1. ordered Sc0.5In0.5N (No. 59): r²SCAN ΔEf -1.05 eV per atom
2. NiPtAl2 (No. 123), -1.6% strain applied along the [001] axis: GGA-PBEsol D(E) averaged from about 0.2 eV below to about 0.2 eV above EF 0.401 states/eV per atom, avg. Fermi velocity vF 6.882 10⁵ m/s